| Crystal | Symmetry | System | Theory | Remark | Result |
|---|---|---|---|---|---|
| cluster of 5 Zn atoms on freestanding single-layer MoS<sub>2</sub> with one S vacancy per 16 top-layer S sites | - | lowest heaped or upright form | r²SCAN+rVV10 | - | shortest intracluster Zn–Zn distance 2.47 Å; minimum distance to surface Mo atoms 2.71 Å; Q<sub>Bader</sub> of the cluster 0.69 e; sum of the Hirshfeld spin moments of the cluster atoms 0.2 μB; E<sub>adh</sub>, frozen free-cluster reference (positive = bound) 3.90 eV |
| the gas-phase oxidative addition Rh(Me-amd)(CO)2 + HI → RhH(Me-amd)I(CO)2 | - | Me-amd: N,N'-dimethylacetamidinate | ωB97M-V//ωB97X-D3(BJ) | this method missed its lab check on activation energies | ΔH‡ (298 K, singlet path, vs. separated reactants) 13.9 kJ mol⁻¹ |
| monoclinic HfO2 | P21/c | N on O's site next to a vacancy of O, on the O site with 3 Hf neighbours at a mean 2.08 Å and the O site with 3 Hf neighbours at a mean 2.08 Å, net spin 0 μB at charge +3 and 1 μB at charge +2, in a metastable form at charge +3 | HISS | a lower electronic state was found; one charge is never the lowest (negative U); one vibration describes it poorly; such values missed their lab check | Huang-Rhys parameter for charge state +3, from the relaxed geometry of charge state +2 37; effective vibrational energy ħΩ of the charge +3 state along the +3/+2 configuration coordinate 66 meV; Huang-Rhys parameter for charge state +2, from the relaxed geometry of charge state +3 99; effective vibrational energy ħΩ of the charge +2 state along the +3/+2 configuration coordinate 38 meV |
| amorphous Ga-Zn-O with Ga:Zn = 2:1 | - | Zn atom (bonded to 5 O; to 4 O without the defect; 3.29 Å from the defect) at an O vacancy holding two H (charge 0; as two H on metals; the missing O was bonded to 2 Ga and 2 Zn; nearest metals Ga at 2.2 Å, Ga at 2.4 Å, Zn at 2.5 Å, Zn at 2.6 Å and Ga at 3.6 Å) | DFT-r2SCAN | not checked against measurements; a learned potential made the glass; with the core hole its sign may differ | initial-state Zn 1s core-level binding energy shift relative to the Zn average in the defect-free film -0.30 eV; Zn 1s BE shift (initial state only, same atom, defective minus pristine) 0.24 eV |